Calculated properties

According to CCSD(T)//ωB97X-D3(BJ), the gas-phase dissociative ionization e⁻ + In(dmp) → In + dmp⁺ (rearranged) + 2 e⁻ (dmp: 3-dimethylaminopropyl) (remark: not checked against measurements) has a 0 K thermochemical threshold energy of 7.45 eV. According to r²SCAN-D4//ωB97X-D3(BJ), the gas-phase ion-pair formation e⁻ + P(NMe2)2 → P(NMe2)⁺ + NMe2⁻ + e⁻ (remark: not checked against measurements) has a 0 K thermochemical threshold energy of 9.05 eV. At the PBE0-D3(BJ)//ωB97X-D3(BJ) level, the dissociation of an isolated GeF₂Cl₂ molecule into GeF₂Cl and Cl⁻ upon capture of a free electron (remark: not checked against measurements) shows a 0 K thermochemical threshold energy of 0.34 eV. According to ωB97M-V//ωB97X-D3(BJ), the gas-phase dissociative ionization e⁻ + SiCl2(PMe3) → SiCl2 + PMe3⁺ + 2 e⁻ (remark: not checked against measurements) has a 0 K thermochemical threshold energy of 8.82 eV. According to ωB97M-V//ωB97X-D3(BJ), the gas-phase dissociative ionization e⁻ + RhOCl → RhO + Cl⁺ + 2 e⁻ (remark: not checked against measurements) has a 0 K thermochemical threshold energy of 16.20 eV. According to r²SCAN-D4//ωB97X-D3(BJ), the gas-phase ion-pair formation e⁻ + Rh(allyl)(CO)3 → Rh(allyl)(CO)2⁻ + CO⁺ + e⁻ (remark: not checked against measurements) has a 0 K thermochemical threshold energy of 13.85 eV. At the CCSD(T)//ωB97X-D3(BJ) level, the gas-phase dissociative ionization e⁻ + BCl2(OEt) → BCl2⁺ + OEt + 2 e⁻ (remark: not checked against measurements; a structure keeps a stray imaginary mode) shows a 0 K thermochemical threshold energy of 13.21 eV. According to B2GP-PLYP-D3(BJ)//ωB97X-D3(BJ), the gas-phase dissociative ionization e⁻ + SiEt → Si + C2H5⁺ + 2 e⁻ (remark: not checked against measurements) has a 0 K thermochemical threshold energy of 10.82 eV. At the r²SCAN-D4//ωB97X-D3(BJ) level, the gas-phase dissociative electron attachment e⁻ + ZnMe(SiCl3) → ZnMe + SiCl3⁻ (remark: not checked against measurements) shows a 0 K thermochemical threshold energy of 0.20 eV. According to CCSD(T)//ωB97X-D3(BJ), the gas-phase dissociative ionization e⁻ + Hf(NH2)2(NMe2) → Hf(NH2)2⁺ + NMe2 + 2 e⁻ (remark: not checked against measurements) has a 0 K thermochemical threshold energy of 10.21 eV. At the B2GP-PLYP-D3(BJ)//ωB97X-D3(BJ) level, the gas-phase dissociative ionization e⁻ + TaF4(SMe) → TaF4 + SMe⁺ + 2 e⁻ (remark: not checked against measurements) shows a 0 K thermochemical threshold energy of 12.49 eV. At the ωB97M-V//ωB97X-D3(BJ) level, TaCl₄(NH₃)⁺ formation from gas-phase TaCl₅(NH₃) (e⁻ + TaCl₅(NH₃) → TaCl₄(NH₃)⁺ + Cl + 2e⁻) (remark: not checked against measurements) shows a 0 K thermochemical threshold energy of 10.46 eV. At the r²SCAN-D4//ωB97X-D3(BJ) level, dissociative electron attachment to gas-phase RuI(CO)₂ producing RuI(CO)⁻ and CO (remark: not checked against measurements) shows a 0 K thermochemical threshold energy of -0.18 eV. According to B2GP-PLYP-D3(BJ)//ωB97X-D3(BJ), PtCl(CO)⁺ formation from gas-phase PtCl₂(CO) (e⁻ + PtCl₂(CO) → PtCl(CO)⁺ + Cl + 2e⁻) (remark: not checked against measurements) has a 0 K thermochemical threshold energy of 12.37 eV. At the CCSD(T)//ωB97X-D3(BJ) level, the dissociation of an isolated ZrOI₂ molecule into ZrOI and I⁻ upon capture of a free electron (remark: not checked against measurements) shows a 0 K thermochemical threshold energy of 0.70 eV. According to B2GP-PLYP-D3(BJ)//ωB97X-D3(BJ), SiClI₂⁺ formation from gas-phase SiClBrI₂ (e⁻ + SiClBrI₂ → SiClI₂⁺ + Br + 2e⁻) (remark: not checked against measurements) has a 0 K thermochemical threshold energy of 10.98 eV. At the ωB97M-V//ωB97X-D3(BJ) level, LuCl⁺ formation from gas-phase LuOCl (e⁻ + LuOCl → LuCl⁺ + O + 2e⁻) (remark: not checked against measurements) shows a 0 K thermochemical threshold energy of 12.64 eV. At the CCSD(T)//ωB97X-D3(BJ) level, free-electron attachment to vapor-phase CH₂FCH₂ releasing one hydrogen atom and leaving CH₂FCH⁻ as a loosely bound adduct of its fragments (parent molecule: 2-fluoroethyl radical) (remark: not checked against measurements) shows a 0 K thermochemical threshold energy of 2.54 eV. At the PBE0-D3(BJ)//ωB97X-D3(BJ) level, the gas-phase dissociative electron attachment e⁻ + SnS → Sn⁻ + S (remark: not checked against measurements) shows a 0 K thermochemical threshold energy of 3.56 eV. According to CCSD(T)//ωB97X-D3(BJ), the gas-phase dissociative electron attachment e⁻ + CMe2 → CMe + CH3⁻ (remark: not checked against measurements; a ground state's spin is unsure) has a 0 K thermochemical threshold energy of 3.43 eV. According to B2GP-PLYP-D3(BJ)//ωB97X-D3(BJ), dissociative electron ionisation of an isolated NiS molecule into Ni⁺, neutral S and 2 outgoing electrons (remark: not checked against measurements) has a 0 K thermochemical threshold energy of 10.77 eV. According to ωB97M-V//ωB97X-D3(BJ), the gas-phase negative-ion formation process FeS + e⁻ → S + Fe⁻ (remark: not checked against measurements) has a 0 K thermochemical threshold energy of 2.91 eV. According to CCSD(T)//ωB97X-D3(BJ), the dissociation of an isolated C₂F₅ molecule into CF₃CF and F⁻ upon capture of a free electron (parent molecule: pentafluoroethyl radical) (remark: not checked against measurements) has a 0 K thermochemical threshold energy of 1.35 eV. At the B2GP-PLYP-D3(BJ)//ωB97X-D3(BJ) level, the gas-phase dissociative ionization e⁻ + isoprene → CH3CCH2⁺ + C2H3 + 2 e⁻ (parent molecule: 2-methyl-1,3-butadiene) (remark: this method's mean absolute error is over its lab check's limit) shows a 0 K thermochemical threshold energy of 12.24 eV. According to ωB97M-V//ωB97X-D3(BJ), the gas-phase ion-pair formation e⁻ + ZrCpF → ZrF⁺ + Cp⁻ + e⁻ (remark: not checked against measurements) has a 0 K thermochemical threshold energy of 9.54 eV. According to B2GP-PLYP-D3(BJ)//ωB97X-D3(BJ), the gas-phase ion-pair formation e⁻ + GeH3(iBu) → GeH3⁻ + iBu⁺ (rearranged) + e⁻ (remark: not checked against measurements) has a 0 K thermochemical threshold energy of 8.14 eV. According to CCSD(T)//ωB97X-D3(BJ), the gas-phase dissociative ionization e⁻ + In(O)H → InO + H⁺ + 2 e⁻ (remark: not checked against measurements) has a 0 K thermochemical threshold energy of 16.19 eV. According to CCSD(T)//ωB97X-D3(BJ), gas-phase OH⁺ formation via e⁻ + BH(OH)₂ → BH(OH) + OH⁺ + 2e⁻ (remark: not checked against measurements) has a 0 K thermochemical threshold energy of 19.28 eV. According to CCSD(T)//ωB97X-D3(BJ), gas-phase OH⁺ formation via e⁻ + Ti(OH)₃ → Ti(OH)₂ + OH⁺ + 2e⁻ (remark: not checked against measurements) has a 0 K thermochemical threshold energy of 18.15 eV. At the ωB97M-V//ωB97X-D3(BJ) level, the gas-phase dissociative ionization e⁻ + AlCl(NCO) → AlCl + NCO⁺ + 2 e⁻ (remark: not checked against measurements) shows a 0 K thermochemical threshold energy of 14.62 eV. According to PBE0-D3(BJ)//ωB97X-D3(BJ), dissociative electron attachment to gas-phase Zr(SiH₃)Cl₃ producing ZrCl₃⁻ and SiH₃ (remark: not checked against measurements; a ground state's spin is unsure) has a 0 K thermochemical threshold energy of 1.03 eV. According to B2GP-PLYP-D3(BJ)//ωB97X-D3(BJ), the polar dissociation of an isolated Ga(SiH₃)₃ molecule to Ga(SiH₃)₂⁺ and SiH₃⁻ by electron impact (remark: not checked against measurements) has a 0 K thermochemical threshold energy of 7.70 eV.